DFT results

Crystal & System & Method & Remark & C 1s XPS binding-energy shift relative to C bonded to 3 H and C in gaseous propan-2-ol, mean over 2 such atoms [eV] \\
\hline
bare GaN(10-10) & C atom (in C3H7O; bonded to 3 H and C; C-C 1.53 Å) of reacted iPrOH (split into C3H7O (on Ga) and H (on N)), coverage 1.01 per nm² & PBEsol ΔSCF on r2SCAN+rVV10 geometries & not checked against measurements; other products may be lower & -1.37 \\